Compound & Space group & System & Method & Remark & Result \\
\hline
IrSi & Pnma & vacancy-mediated migration of Y, substitutional on the Ir site, paired with an Ir vacancy, b < a < c setting & DFT-r2SCAN & in the lowest pair an atom of Si has filled the Ir vacancy and left its own site empty & Bader charge of Y in the lowest-energy configuration 1.72 e; Y magnetic moment in the lowest-energy configuration 0 μ_B; ground-state relaxation volume 7.2 Å^3; shortest Y-Ir distance in the lowest-energy state 2.72 angstrom; shortest Y-Si distance in the lowest-energy state 2.78 angstrom \\
an extra Y atom in amorphous Ti35Al15N50 & - & relaxed from the largest voids, mean over sites & DFT-r2SCAN & a learned potential made the glass & Y Bader charge at the local minimum 1.94 e; Bader atomic volume of Y in the relaxed resting position 13.1 Å^3; magnetic moment of Y at rest 0 μ_B; nearest-neighbour distance from Y at its equilibrium position 2.26 angstrom \\